- LuSBr (Pmmn), gap: HSE06, wavelength: 589, thickness: 500: r2SCAN+D4 with independent particles and HSE06's gap, at long wavelengths independent-particle refractive index in the long-wavelength limit 2.11, long-wavelength birefringence in the independent-particle approximation 0.112
- LuUAs2 (R-3m): r2SCAN volume per atom 24 Å³/atom
- LaCoO3 (Pm): HSE06 calculated minimum vertical gap between the valence and conduction bands 2.48 eV, density 5.92 g/cm³; vs measured: LaCoO3 (R-3c): density 7280 kg/m³ (298 K, from lattice constants); LaCoO3 (perovskite, R-3c): band gap 0.8 eV (approximate value)
- RbCo(CN)2 (Amm2): r2SCAN magnetic moment 0.0 μB per atom